DFT results

| Compound | Symmetry | Method | Electron band mass [mₑ] |
|---|---|---|---|
| monoclinic ordered Ga0.6Al0.4As0.8Sb0.2 | Cm | DFT-r2SCAN | 0.08 |